DFT results

Crystal, Symmetry, Case, Theory, Result
ordered Ta₂Mo₀.₅W₂.₅, P4/mmm, -, r2SCAN, theoretical band gap 0.0 eV
SnAu₂Mg, Fm3̄m, -, mBEEF, density of states N(E) averaged over approximately E_F ± 0.2 eV 0.254 states/eV per atom; average band velocity magnitude at E_F 11.76 10⁵ m/s
SnCu₂Te₃, Imm2, +1.6% isotropic strain within the (001) plane, LDA, frequency of the lowest Γ-point optical mode (negative values denote imaginary frequencies) 46.03 1/cm
NaBi2TaO6, R3, -, r2SCAN, V/N 14 Å3/atom